Calculated properties

According to HSE, the gallium-oxygen pair (Ga_In–O_i) in bixbyite indium oxide (charge +1, spin 1/2, on the In site with 6 O at a mean 2.19 Å, about C1 symmetry, nucleus: In with 6 O at 2.09 to 2.23 Å, 3.17 Å from the atom with the most spin) (remark: the isotropic part lacks core polarization) has an isotropic ¹¹⁵In hyperfine coupling a of -21.0 MHz and an axial ¹¹⁵In hyperfine coupling b (A∥ = a + 2b) of 0.83 MHz. At the harmonic transition-state theory on rev-vdW-DF2 level, the reaction SiH3OC(CH3)(CHC(CH3)(O))* → SiH2OC(CH3)(CHC(CH3)(O))* + H* on Ir(100) (remark: this method missed its lab check on barriers; a lower, chelated state may have been missed; it probably has a faster way to split; the saddle is mainly another motion than the bond's breaking) shows a log10 of the forward rate constant in s⁻¹ (200 °C) of 11.0, a log10 of the forward rate constant in s⁻¹ (300 °C) of 11.2 and a log10 of the forward rate constant in s⁻¹ (400 °C) of 11.4. At the rev-vdW-DF2//r2SCAN+rVV10 level, the etch step (*Si)SiF3 → *SiF + SiF2(g) (SiF2 leaving; once the site has reacted with 2 HF) on H-terminated Si(110) (one H per surface Si atom) (1.25 nm² cell) (remark: r2SCAN+rVV10 missed its lab check on barriers; a lower path may exist; may include the relief of strain in an etched pit) shows a reverse barrier (from the adsorbed products) of 1.11 eV. At the ωB97M-V/SMD//B3LYP-D4 level, Ti–O bond cleavage by H3PO4 in the titanium silicate cluster model Ti(OH)3-OSi(OH)3 in aqueous solution (3 further explicit waters, etchant at 1 mol/L, a path on which the metal first binds the new group) (remark: this method missed its lab check; includes the metal's uptake of water; the metal may hold too few waters; forms with a further bridge, which can be much lower, were left out) shows a Gibbs energy of the third intermediate relative to the separated reactants (with the bond whole and a new group other than water on the metal, 25 °C) of -8.2 kJ/mol, a Gibbs energy of the fourth transition state relative to the separated reactants (Ti-O breaks, 25 °C) of 5.2 kJ/mol and a Gibbs energy of the product complex relative to the separated reactants (25 °C) of -20.6 kJ/mol. At the DD-r2SCAN level, the boron-vacancy pair (B_Al–V_N) in wurtzite aluminum nitride (net spin 0 μB at charge +1 and 1 μB at charge 0) (remark: such values missed their lab check) shows a relaxation energy (charge +1, from the geometry of charge 0) of 1.08 eV, a Huang Rhys factor (charge +1, from the geometry of charge 0) of 13, an effective phonon energy (charge +1, along the +1/0 configuration coordinate) of 81 meV, a relaxation energy (charge 0, from the geometry of charge +1) of 0.87 eV, a Huang Rhys factor (charge 0, from the geometry of charge +1) of 11 and an effective phonon energy (charge 0, along the +1/0 configuration coordinate) of 74 meV. According to r2SCAN ΔSCF on HSE06 geometries, an O atom (bonded to 1 H at 0.96 Å, 1 Al at 1.91 Å and 1 In at 2.11 Å; bonded to the added H; 0.6 Å into the amorphous In3GaZn2O8 from the interface) at an In vacancy with added 2 H (charge -1; 2.0 Å into the amorphous In3GaZn2O8 from the interface) in a stack of bilayer of a-Al2O3 on top of a-In3GaZn2O8 (remark: atoms' shifts narrowly missed their lab check; one small model of the interface) has a core-level O 1s binding-energy shift (relative to the mean line inside the amorphous In3GaZn2O8 without the defect) of 1.13 eV. At the HSE level, substitutional platinum on the germanium site in rutile germanium dioxide (No. 136) (charge +1, spin 1/2, about D2h symmetry) shows a net spin on all the Ge atoms of -0.01 electrons, a net spin on all the O atoms of 0.58 electrons and a net spin on all the Pt atoms of 0.43 electrons. According to r²SCAN, a-SiOC with 9% C and no H, with a single Y interstitial (charge +1, mean over cells' lowest sites) (remark: this method missed its lab check; the glass is a bond-switching model) has a distance from Y to its nearest atom of 2.12 Å. According to HSE06 on r2SCAN geometries, an O atom (bonded to 3 Ga at 1.86 to 1.89 Å) in amorphous Ga2O3 (defect-free, quenched sample 8) (remark: such values missed their lab check; a learned potential made the glass) has a quadrupole coupling C_Q of ¹⁷O of 5.89 MHz. At the HSE06 on r2SCAN geometries level, an In atom (bonded to 5 O at 2.07 to 2.29 Å) in amorphous In-Ga-Zn oxide (In:Ga:Zn = 3:2:1) (defect-free, quenched sample 3) (remark: such values missed their lab check, which had only other elements; a learned potential made the glass) shows a quadrupole coupling C_Q of ¹¹⁵In of 231 MHz. At the rev-vdW-DF2 level, CH2OH on CH2CHCH2-precovered Mo(321) (2.7 CH2CHCH2/nm²) (1.11 nm² cell) shows a shortest bond from adsorbate C to surface Mo of 2.25 Å, a shortest bond from adsorbate O to surface Mo of 2.16 Å, a C-H bond length within the adsorbate of 1.10 Å, a C-O bond length within the adsorbate of 1.52 Å and a O-H bond length within the adsorbate of 0.98 Å. According to RPBE + harmonic transition-state theory on rescaled r2SCAN geometries and vibrations, interstitial chlorine (Cl_i) diffusion in orthorhombic dimolybdenum carbide (Mo2C) (No. 60) (in the fastest direction, along [001], under 1 bar of Cl2, as if the solution stayed dilute and no compound formed) (remark: not checked against measurements; the lowest interstitial has a host atom off its site, which may take a high barrier to reach; in the undisturbed crystal it would dissolve less, bind to vacancies more strongly and perhaps move faster; the small cell strains the saddle, raising its energy; one saddle of the network is mostly a move of host atoms, with an assumed prefactor; reaching this path from the most stable site may cost more) has a log10 of the permeability in atoms/(m s) (100 °C) of -64.1, a log10 of the permeability in atoms/(m s) (400 °C) of -28.0 and a log10 of the permeability in atoms/(m s) (800 °C) of -11.3. At the binary-encounter-Bethe (BEB) theory on G0W0 levels//ωB97X-D3(BJ) level, gaseous BF(OH) (name: fluoro(hydroxo)boron) (remark: not checked against measurements) shows a total electron-impact ionization cross section at 10 eV of 0.0376 Å², a total electron-impact ionization cross section at 12 eV of 0.175 Å², a total electron-impact ionization cross section at 15 eV of 0.392 Å², a total electron-impact ionization cross section at 20 eV of 1.11 Å², a total electron-impact ionization cross section at 30 eV of 2.56 Å² and a total electron-impact ionization cross section at 50 eV of 4.03 Å². At the r2SCAN+rVV10 on rescaled rev-vdW-DF2 geometries level, subsurface O migration toward the (111) surface of Pt (the most weakly bound atom of an adsorbed layer of 14.8 O atoms/nm² (7 per cell), with the others left on the surface, from its most stable site up to 2.15 Å deep to that on the surface) (remark: not checked against measurements; a host atom moved far off its site; metastable, as a structure with a displaced host atom lies lower; the saddle leads to a state with a displaced host atom; not the effective barrier, as the route passes a lower minimum that would trap the atom) shows an energy of the saddle point relative to the starting site (without zero-point energy) of 1.51 eV. According to transition-state theory with Eckart tunneling on PBE0-D3(BJ)//ωB97X-D3(BJ), the gas-phase reaction Al(CH3CH(CH3)O)(CH3)2 + Si(NH2)(OSiH3)3 → Al(CH3CH(CH3)O)(CH3)(NH2) + Si(CH3)(OSiH3)3 (second reactant: a molecular model of an amino group on oxide; surface modeled: silicon oxynitride) (remark: not checked against measurements) has a log10 of the rate constant in cm³ molecule⁻¹ s⁻¹ (100 °C, high-pressure limit) of -22.6, a log10 of the rate constant in cm³ molecule⁻¹ s⁻¹ (200 °C, high-pressure limit) of -21.9, a log10 of the rate constant in cm³ molecule⁻¹ s⁻¹ (300 °C, high-pressure limit) of -21.4 and a log10 of the rate constant in cm³ molecule⁻¹ s⁻¹ (400 °C, high-pressure limit) of -21.0. According to r2SCAN+rVV10, a surface N atom (bonded to 5 Ta, and to Si of the adsorbate; 0.5 Å below the adsorbate-free surface's top heavy atom) beside intact adsorbed trisilylamine on clean c-TaN(100) with a distorted structure (coverage 0.65 per nm²) (remark: the thin slab distorts; the surface is metastable, as it has a lower form; at best metastable, as a reacted form is lower; a bond of the surface opens) has a shortest bond length N-Ta of 2.28 Å, a longest bond length N-Ta of 2.40 Å and a bond length N-Si (to the adsorbate) of 1.76 Å. At the PBE0-D3(BJ)/SMD//B3LYP-D4 level, Al-As bond breaking by OH⁻(aq) in AlAs modeled as an AlCl2(H2O)-AsH2 cluster (3 further explicit waters, etchant at 1 mol/L, hydrolysis) (remark: this method missed its lab check; the metal has fewer neighbors than in many solids, so may react far more easily than its film; the metal may hold too few waters; ωB97M-V's barriers on metals are below measured ones) shows a Gibbs energy barrier at 25 °C (largest rise from the reactants or any minimum reached first) of 43.1 kJ/mol and a log10 of the Eyring rate per bond in s⁻¹ (25 °C, 1 mol/L of etchant) of 5.2. At the HSE06 on r2SCAN geometries level, an O atom (bonded to 1 Ga and 2 Zn; 3.26 Å from the defect) at an O vacancy with one H 2.5 Å away (charge -1; as H on metal; the missing O was bonded to 1 Ga and 3 Zn; the metals nearest to the vacant site are Ga at 1.6 Å, Zn at 1.6 Å, Zn at 1.7 Å, Zn at 2.5 Å and Ga at 3.2 Å) in amorphous Ga-Zn oxide (Ga:Zn = 1:5) (remark: such values missed their lab check; a learned potential made the glass; metals trap two of the electrons, and in HSE06 such forms are almost never as stable as charge +1) shows a quadrupole coupling C_Q of ¹⁷O of 4.79 MHz. At the r²SCAN level, substitutional fluorine on the tellurium site in cubic cadmium telluride (charge +1, C2v symmetry, atom: the defect's F, with 2 Cd as neighbours) shows a bond angle Cd-F-Cd of 137 degrees. At the PBEsol at r2SCAN's lattice level, the arsenic-fluorine pair (As_N–F_N) in hexagonal gallium nitride (charge +2, Cs symmetry, atom: the defect's F, with 4 Ga as neighbours) shows a single-atom (Einstein) wavenumber (stiffest axis, with all other atoms held, 72-site cell, one k-point) of 260 cm-1. According to r2SCAN with half a core hole, an O atom (neighbours Ga at 1.86 Å (which has 4 O), In at 2.09 Å (4 O), In at 2.10 Å (6 O)) in amorphous In-Ga-Zn oxide (In:Ga:Zn = 2:1:2) (defect-free, quenched sample 7, 1 eV broadening, energy scale calibrated to ZnO's measured peak) (remark: not checked against measurements; a learned potential made the glass) has a peak cross-section of the O K-edge absorption (1st of 2 peaks) of 0.99 Mb and a peak cross-section of the O K-edge absorption (2nd of 2 peaks) of 1.03 Mb. According to r2SCAN+rVV10//rev-vdW-DF2, the elementary step CH3CHCH2* + * → CH3CHCH* + H* on Mo5Si3(110) with Si termination (remark: not checked against measurements) has a reaction energy (each species adsorbed separately) of 0.14 eV. According to GGA-PBEsol, the nitrogen-vacancy pair (N_O–V_O) in cubic magnesium oxide (MgO) (No. 225) (in the lowest form on its migration path) (remark: a rival form or path lies close; not checked against measurements) has a relaxation volume (charge -1, Fermi level at the valence band top) of 7.0 Å³ and a relaxation volume (charge -1, Fermi level at the conduction band bottom) of -2.8 Å³. According to ωB97M-V//r2SCAN+rVV10, the reaction Ag* + Cl* + HI(g) → AgI* + HCl(g) at a top Ag atom (originally bonded to 4 Cl) on AgCl(100) (1.81 nm² cell) (remark: not checked against measurements; the whole slab distorted, so it may not be the real surface) has a reaction energy of the ligand's uptake of -0.65 eV. According to PBEsol on HSE06 geometries, the titanium-vacancy pair (Ti_Hf–V_O) in ferroelectric orthorhombic hafnium oxide (charge -2, spin 1, on the O site with 4 Hf at a mean 2.18 Å, about C1 symmetry, nucleus: O with 3 Hf at 2.02 to 2.15 Å, 3.5 Å from the atom with the most spin) (remark: the electron may be partly the host's own) has an isotropic ¹⁷O hyperfine coupling a of -3.88 MHz, an axial ¹⁷O hyperfine coupling b (A∥ = a + 2b) of -1.12 MHz, a quadrupole coupling eQVzz/h of ¹⁷O of 1.41 MHz and a net spin on the atom (in its Voronoi cell) of 0.028 electrons. At the rev-vdW-DF2 level, subsurface interstitial O under the Ru(10-11) surface (the most weakly bound atom of an adsorbed layer of 15.1 O atoms/nm² (10 per cell), with the others left on the surface, most stable site up to 2.15 Å deep) (remark: this method missed its lab check on pure metals) shows an energy relative to O on the surface of 1.10 eV. According to DD-r2SCAN, substitutional selenium on the oxygen site in monoclinic zirconia (on the O site with 3 Zr neighbours at a mean 2.09 Å, net spin 1 μB at charge +1 and 0 μB at charge 0) (remark: it has rearranged away from the named sites; one charge is never the lowest (negative U); such values missed their lab check) has a relaxation energy (charge +1, from the geometry of charge 0) of 1.01 eV, a Huang Rhys factor (charge +1, from the geometry of charge 0) of 30, an effective phonon energy (charge +1, along the +1/0 configuration coordinate) of 27 meV, a relaxation energy (charge 0, from the geometry of charge +1) of 1.26 eV, a Huang Rhys factor (charge 0, from the geometry of charge +1) of 36 and an effective phonon energy (charge 0, along the +1/0 configuration coordinate) of 30 meV. According to HSE, F_O in amorphous Ga-Zn oxide (Ga:Zn = 1:1) (at an O site originally bonded to Ga at 1.83 Å, Ga at 1.84 Å, Zn at 1.98 Å) (remark: a learned potential made the glass; not checked against measurements; one site in one model; includes a lasting rearrangement of the glass) has a Fermi level, counted upwards from the conduction band minimum, at which the ion takes two electrons and parts into a neutral O vacancy and a distant ion (charge +1) of -0.06 eV. According to rev-vdW-DF2, an ordered monolayer of the sulfonic acid C10H5F17O3S (R-SO3H → RSO3* + H*, R = 1H,1H,2H,2H-perfluorodecyl, H* on a surface anion) on alpha-phase Al2O3 with a clean exposed (1-102) plane (3.08 molecules per nm², 3 per cell) (remark: not checked against measurements) has a reaction energy per molecule (from the uncoated surface and the gas, negative if favourable) of -3.94 eV and a reaction energy per area (from the uncoated surface and the gas, negative if favourable) of -12.1 eV/nm². At the r2SCAN ΔSCF on r2SCAN+rVV10 geometries level, a C atom (in C5H14NOSn; bonded to 3 H and C; one of 2 alike) of the adsorbed product of the step O-Sn(iPr)(NMe2)2* + H2O → O-Sn(iPr)(NMe2)(OH)* + HNMe2 (earlier: Sn(iPr)(NMe2)3 binds at O-H and loses NMe2 as HNMe2) on amorphous InGaZnO4 surface with OH at an areal density of 6.9 nm⁻² (coverage 0.86 per nm²) (remark: its lab check passed, but had no case like this; one small patch, and a learned potential made the glass; the surface is metastable, as it has a lower form; the product may have lower forms) shows a core-level C 1s binding energy (from the vacuum level of the adsorbate-free surface, calibrated to one measured line) of 289.93 eV. At the rev-vdW-DF2//r2SCAN+rVV10 level, the reaction Sn* + 4 F* + 3 CH3OH(g) → Sn vacancy + SnF(OCH3)3(g) + 3 HF(g) at a top Sn atom (originally bonded to 5 O and 1 F) on fluorinated rutile SnO2(110) (9.3 F/nm²) (1.29 nm² cell) (remark: r2SCAN+rVV10 missed its lab check on which materials etch; sensitive to the slab's thickness; the last uptake includes an O atom's return to its site) shows an overall reaction energy per atom removed of 5.42 eV. According to HSE, the fluorine-yttrium pair (F_O–Y_Hf) in hafnon (hafnium silicate) (charge +1, spin 1/2, about Cs symmetry, nucleus: F with 1 Si at 1.66 Å, 1 Y at 2.30 Å and 1 Hf at 2.51 Å, part of the defect, 4.33 Å from the atom with the most spin) has a net spin on the atom (in its Voronoi cell) of 0.000 electrons.